| Compound | Symmetry | Case | Method | Remark | Result |
|---|---|---|---|---|---|
| HfSc5Rh4In6 | Amm2 | - | PET-OMat-S (machine-learned potential) | - | incompressibility 92 GPa |
| ReMoTaS₆ | - | neutral S vacancy defect (next to 1 Re and 2 Ta) in a sheet, 27-atom host supercell | vdW-DF3-opt1 | - | IP 5.77 eV |
| AgCu2PS4 | Pmn21 | Sb substituting for P, 1 in 4 | MACE-MPA-0 (machine-learned potential) | - | ΔE_sub 0.70 eV |
| triclinic MoTaZr₂C₄ | P1 | neutral H in an interstitial position, 32-atom host supercell, chemical potentials taken from the elemental phases | r2SCAN+SOC | doubtful: it includes the strain energy of another functional's geometry | defect formation energy 0.93 eV |
| cubic SiC₂N₄ | Pn3̄m | - | PBEsol | - | volume 21.3 Å3/atom |
| monoclinic ScSbSe₃ | Cm | - | HSE06+D3(BJ) | - | theoretical band gap 1.28 eV |
| YAgAl | P-62m | - | HSE06 | doubtful: it includes the strain energy of another functional's geometry | formation enthalpy -0.46 eV/atom |
| orthorhombic ordered Si₀.₅Ge₀.₁₂₅Sn₀.₃₇₅ | Pmm2 | neutral Ge vacancy defect, 32-atom host supercell | PBEsol | - | density of states within about 0.4 eV of the Fermi energy 0.219 states/eV per atom |